First-principles data

We ran AM05 on P replacing S (site 2 of 4) in ordered ZnS0.8Te0.2 (No. 8) (substitution level 1/12) (remark: doubtful) and found that its M_tot per cell is 0.001 μ_B and its largest atomic spin magnetic moment is 0.000 μ_B.
We ran PBE on a neutral missing Al atom (next to 1 As and 3 P) in ordered AlP0.5As0.5 (No. 160) (28-atom supercell) (remark: doubtful: the moment doesn't fit the electron count, so bands are partly filled on this k-mesh) and found that its M_tot per cell is 2.788 μ_B and its largest atomic spin magnetic moment is 0.234 μ_B.
We ran r2SCAN+rVV10 on a neutral missing N atom in w-boron nitride (No. 186) (36-atom supercell) and found that its M_tot per cell is 1 μ_B and its largest atomic spin magnetic moment is 0.203 μ_B.
When a neutral missing Na atom in Na2LiRh3O6 (No. 12) (36-atom supercell) is calculated with r2SCAN+D3(BJ), the M_tot per cell is 1 μ_B and the largest atomic spin magnetic moment is 0.084 μ_B.